Simulation summary

At the r²SCAN+rVV10 level, the (001) face of YTaN2O (Pnma) (11.0-Å-thick slab) (remark: doubtful: it includes the strain energy of another functional's geometry) shows a surface formation energy of 2.04 J m-2.
According to GGA-PBEsol, the (001) surface of Ti6CrGa5 (Immm) (6.0 Å film) has a surface formation energy of 1.73 J m-2.
According to GGA-PBEsol, the (11-20) face of Ta4GaGeC2 (P-6m2) (6.3-Å-thick slab) has a surface formation energy of 2.74 J m-2.
At the WC level, the (11-20) surface of La2Au6Al (P-3m1) (9.4 Å film) (remark: doubtful: it includes the strain energy of another functional's geometry) shows a surface formation energy of 1.22 J m-2.
At the MS-PBEl level, the (101) surface of Zr4VN4 (I4/m) (7.6 Å film) (remark: doubtful: it includes the strain energy of another functional's geometry) shows a surface formation energy of 2.18 J m-2.
At the SevenNet-0 (machine-learned potential) level, the (11-20) face of Ir2Co3Ag (P3m1) (8.0-Å-thick slab) shows a surface formation energy of 2.01 J m-2.
According to LDA, the (11-20) face of PdNi3 (R-3m) (5.1-Å-thick slab) (remark: doubtful: it includes the strain energy of another functional's geometry) has a surface formation energy of 2.83 J m-2.
At the LDA level, the (100) face of Rb2TiCl4Br2 (I4/mmm) (10.7-Å-thick slab) (remark: doubtful: it includes the strain energy of another functional's geometry) shows a surface formation energy of 0.16 J m-2.
According to r²SCAN, the (100) face of CaTi2WO8 (C2/m) (10.5-Å-thick slab) has a surface formation energy of 0.62 J m-2.
At the N12 level, the (100) face of Ti2NiP (P21/m) (9.1-Å-thick slab) shows a surface formation energy of 2.38 J m-2.
According to LDA, the (110) face of RbKBrI (P4/mmm) (6.9-Å-thick slab) (remark: doubtful: it includes the strain energy of another functional's geometry) has a surface formation energy of 0.15 J m-2.
According to r²SCAN+SOC, the (100) face of SrAg2SbAs (P4/nmm) (6.9-Å-thick slab) (remark: doubtful: it includes the strain energy of another functional's geometry) has a surface formation energy of 0.61 J m-2.
At the HSE06 level, the (110) face of Ti3MoRh2 (P4/mmm) (4.4-Å-thick slab) (remark: doubtful: it includes the strain energy of another functional's geometry) shows a surface formation energy of 2.30 J m-2.
At the PET-MAD-S 1.6 (machine-learned potential) level, the (100) face of Ag2TlAsS4 (I222) (10.0-Å-thick slab) shows a surface formation energy of 0.20 J m-2.
At the MACE-MPA-0 (machine-learned potential) level, the (10-10) surface of WMoC (P-3m1) (7.9 Å film) shows a surface formation energy of 3.09 J m-2.
According to HSE06, the (001) face of Y4Ga2N (I4/mmm) (22.3-Å-thick slab) (remark: doubtful: it includes the strain energy of another functional's geometry) has a surface formation energy of 0.73 J m-2.